With r2SCAN-L, we obtain for a nanosheet of TaMo₂S₃Se₃ (No. 8) (1L nanosheet) (remark: doubtful: it includes the strain energy of another functional's geometry) an enthalpy of formation of -0.89 eV per atom.
Calculations on Cr₃Pd (No. 223) with SevenNet-0 (machine-learned potential) yield an enthalpy of formation of 0.14 eV per atom.
With AM05, we obtain for Pd3AgCu3AuIn4 (P3m1) (remark: doubtful: it includes the strain energy of another functional's geometry) an enthalpy of formation of -0.18 eV per atom.
With DFT-HSE06, we obtain for CaAgSb (No. 62) an enthalpy of formation of -0.80 eV per atom.
Calculations on Ti4GaN2 (Cmcm) with DFT-HSE06 yield an enthalpy of formation of -1.33 eV per atom.
With DFT (LDA), we obtain for a nanosheet of Zr₃VS₈ (No. 166) (1L nanosheet) (remark: doubtful: it includes the strain energy of another functional's geometry) an enthalpy of formation of -1.45 eV per atom.
With rev-vdW-DF2, we obtain for LaZnSi (No. 187) (remark: doubtful: it includes the strain energy of another functional's geometry) an enthalpy of formation of -0.65 eV per atom.
Calculations on SrRuRhSi₂ (No. 119) with DFT-PBEsol yield an enthalpy of formation of -0.83 eV per atom.
Calculations on In₃SeF₇ (No. 156) with DFT (LDA) (remark: doubtful: it includes the strain energy of another functional's geometry) yield an enthalpy of formation of -2.24 eV per atom.
With DFT-HSE06, we obtain for Nb2VWC3 (R3m) (remark: doubtful: it includes the strain energy of another functional's geometry) an enthalpy of formation of -0.41 eV per atom.
Calculations on monoclinic InVO₄ (No. 12) with r2SCAN+rVV10 yield an enthalpy of formation of -2.29 eV per atom.
Calculations on Ce2PtRh5B2 (I4/mmm) with DFT-r2SCAN (remark: doubtful: it includes the strain energy of another functional's geometry) yield an enthalpy of formation of -0.77 eV per atom.
Calculations on Zr₄CN₂ (No. 74) with PET-OMAD-S (machine-learned potential) yield an enthalpy of formation of -1.47 eV per atom.
Calculations on rhombohedral LaGaO₃ (No. 167) with DFT-PBEsol yield an enthalpy of formation of -2.77 eV per atom.
Calculations on WCoGe₂Si₂ (No. 123) with PET-OMat-S (machine-learned potential) yield an enthalpy of formation of -0.01 eV per atom.
With DFT-r2SCAN, we obtain for PbGeSi₁₆C₂ (No. 8) (remark: doubtful: it includes the strain energy of another functional's geometry) an enthalpy of formation of 0.29 eV per atom.
With DFT-r2SCAN, we obtain for BaZnSeS (No. 10) an enthalpy of formation of -1.55 eV per atom.
Calculations on HfZr₂TiN₄ (No. 99) with r2SCAN+SOC (remark: doubtful: it includes the strain energy of another functional's geometry) yield an enthalpy of formation of -1.90 eV per atom.
Calculations on TaV5Ni2 (P-4m2) with PET-OMat-S (machine-learned potential) yield an enthalpy of formation of -0.12 eV per atom.
Calculations on Mg₃Y₃Hg₃Tl₂In (No. 44) with DFT-r2SCAN yield an enthalpy of formation of -0.43 eV per atom.
With rMS-RPBEl, we obtain for NiSnSb (No. 166) an enthalpy of formation of -0.16 eV per atom.
Calculations on HfTaSe₂Te₂ (No. 12) with r2SCAN+D3(BJ)-ATM yield an enthalpy of formation of -0.92 eV per atom.
Calculations on SrPtZn (P4/nmm) with DFT-PBEsol yield an enthalpy of formation of -0.64 eV per atom.
Calculations on SrPdP (No. 38) with DFT-HSE06 yield an enthalpy of formation of -1.11 eV per atom.